First-principles data

ωB97M-V//r2SCAN+rVV10 run on a-HfO2 (6.7 OH/nm²), reaction acetone → acetone* (bound by its C and its O), 1.19 nm² supercell (remark: not checked against measurements; one patch of a glass that a learned potential made) finished: final-state energy with products adsorbed, relative to reactants at infinite separation = -0.68 eV